Simulation summary

1. scandium-doped wurtzite ZnO (12.5% of the cation sites) with 6.25% compensating cation vacancies, no applied stress, one quasirandom Zn$_{39}$Sc$_6$O$_{48}$ supercell, lowest-energy route found for polarity inversion of 48 f.u., path unconstrained: r2SCAN+rVV10 (remark: not checked against measurements) polarization switching barrier 31.7 meV per formula unit
2. α-cristobalite SiO$_2$(101) with 2.4 OSiMe3 and 2.4 OH per nm², reaction O-H* + ZnEt2 → O-ZnEt* + C2H6 (first ligand exchange), calculated in a cell of 1.63 square nanometers: transition-state theory on HSE06-D3(BJ)//r2SCAN+rVV10 (remark: r2SCAN+rVV10 missed its lab check on barriers) log10 of the gas-surface reaction rate per available site (s⁻¹) at a reactant partial pressure of 1 Torr and 100 °C -3.0, log10 of the gas-surface reaction rate per available site (s⁻¹) at a reactant partial pressure of 1 Torr and 200 °C -2.5, log10 of the gas-surface reaction rate per available site (s⁻¹) at a reactant partial pressure of 1 Torr and 300 °C -2.2, log10 of the gas-surface reaction rate per available site (s⁻¹) at a reactant partial pressure of 1 Torr and 400 °C -2.0, base-10 logarithm of the forward reaction rate constant (s⁻¹) from the adsorbed complex at 100 °C 1.1, base-10 logarithm of the forward reaction rate constant (s⁻¹) from the adsorbed complex at 200 °C 3.4
3. cubic molybdenum (Mo) (Im$\bar{3}$m, No. 229), complex of an interstitial N atom and a substitutional S_Mo defect, 108-atom host supercell: r²SCAN (remark: not checked against measurements; the interaction reaches far, so further shells and periodic images may matter) binding energy E$_b$ in the most energetically favorable arrangement identified (positive values indicate attraction) 1.082 eV
4. otherwise hydrogen-terminated Si(110) surface, band of the antisymmetric deformation of SnH3 bonded to Si (2 modes per cell) at the reacting site after the step SnH4(g) → SnH3* + H* (at two bonded surface atoms (bare Si and bare Si)), cell covering 1.3 square nanometres: r2SCAN+rVV10 (remark: the product may have lower forms) harmonic vibrational frequency of the band's lowest mode 715 cm-1, harmonic wavenumber of the highest mode in the band 725 cm-1